{"compound": "IrRuTaMg", "space_group": "F-43m", "system": "(110) surface plane, d_slab = 15.4 Å", "method": "DFT (r2SCAN)", "mean nearest-neighbour distance [angstrom]": 2.644, "separation of the film's two opposite outermost atomic planes [angstrom]": 14.10, "minimum distance between any two atoms [angstrom]": 2.559}
{"compound": "YPSe4", "space_group": "P-1", "system": "ultrathin sheet, 1L", "method": "r²SCAN+D3(BJ)", "mean nearest-neighbour distance [angstrom]": 2.304, "thickness d from the bottommost to the topmost atom [angstrom]": 5.514, "cell length a [angstrom]": 6.631, "b [angstrom]": 6.859}